Calculated properties

[PBEsol] Y3ScO6 [P3m1]: mass density = 5.346 g/cm³, average nearest-neighbour interatomic distance = 2.205 Å, lattice parameter a = 3.581 Å, length of lattice vector c = 11.40 Å, mean first-shell distance at the Y site = 2.299 Å
[MACE-MPA-0 (machine-learned potential)] B3N2P [Imm2], +1.5% shear strain between [001] and [100] (remark: without LO-TO splitting): highest-frequency Γ mode without LO–TO splitting = 687 1/cm
[PBEsol] BaSc2HfO6 [R32, #155]: directional harmonic mean hole mass ⟨1/mh*⟩⁻¹ = 0.900 m0
[r2SCAN] wurtzite gallium(III) antimonide [P63mc, #186]: elastic modulus C33 = 123.6 GPa, elastic modulus C44 = 27.88 GPa, Poisson's ratio (Voigt–Reuss–Hill average) = 0.244, Vickers hardness (empirical model) = 5.028 GPa, longitudinal wave velocity of the polycrystalline aggregate = 4.222 km s⁻¹, isotropic aggregate VS = 2.457 km s⁻¹ [experiment: GaSb (F-43m): longitudinal speed of sound = 4.26 km/s (298 K), transverse speed of sound = 2.52 km/s; GaSb (sphalerite, F-43m): Knoop hardness = 4.48 GPa (varies by 0.27 GPa with indenter orientation); GaSb (zincblende, F-43m): Poisson's ratio = 0.31]
[r2SCAN] Nb3W3C5 [Cm, #8], +1.6% biaxial strain in the (001) plane: lattice parameter a = 5.489 Å, unit cell dimension b = 9.574 Å, length of lattice vector c = 5.337 Å, mass density = 11.26 g/cm³, average nearest-neighbour interatomic distance = 2.114 Å, min. Nb–1NN distance = 2.080 Å
[r2SCAN] TaNiAl2 [I4/mmm, #139]: near-Fermi-level density of states (DOS, window half-width ≈ 0.2 eV) = 0.774 states/eV per atom, Fermi velocity averaged over the Fermi surface = 2.798 10⁵ m/s
[WC] Ag (elemental silver): Fermi velocity averaged over the Fermi surface = 14.17 10⁵ m/s, direction-averaged Drude plasma frequency = 9.218 eV, orientation-averaged ρλ product = 8.327 10⁻¹⁶ Ω m² [experiment: plasma energy = 9 eV]
[r2SCAN] BaCaHf2O6 [P4/mmm, #123]: mass density = 7.509 g/cm³, average nearest-neighbour interatomic distance = 2.213 Å, lattice parameter a = 4.116 Å, length of lattice vector c = 8.229 Å, mean Ca-site bond distance (CN = 12) = 2.870 Å
[LDA] NaBiV4O12 [P-1, #2], at 5 GPa: theoretical electronic band gap = 1.37 eV
[PBEsol] Y2Sc3N5 [C2/m, #12]: heat of formation = -1.95 eV per atom
[PBEsol] BaCaTi2O6 [Fm-3m, #225], +1% biaxial strain in the (110) plane (remark: without LO-TO splitting): highest-frequency Γ mode without LO–TO splitting = 794 1/cm
[LDA] Pb4Sb2S5Te2 [R-3m]: atomic volume = 26.4 Å^3/atom
[PBEsol] AgCuAl3 [P2/m, #10]: lattice parameter a = 5.283 Å, unit cell dimension b = 4.105 Å, length of lattice vector c = 7.504 Å, mass density = 5.189 g/cm³, average nearest-neighbour interatomic distance = 2.539 Å, β (conventional cell) = 97.04 deg
[PBEsol] GeSi7 [Pm, #6]: theoretical electronic band gap = 0.21 eV
[PBEsol] Mg2AsI [R3m, #160]: mass density = 3.330 g/cm³, average nearest-neighbour interatomic distance = 2.609 Å, lattice parameter a = 4.420 Å, mean first-shell distance at the Mg site = 2.534 Å
[PBE] HfTiN2 [P4/mmm], +1% biaxial strain in the (100) plane, other dimensions held: near-Fermi-level density of states (DOS, window half-width ≈ 0.2 eV) = 0.413 states/eV per atom, Fermi velocity averaged over the Fermi surface = 7.324 10⁵ m/s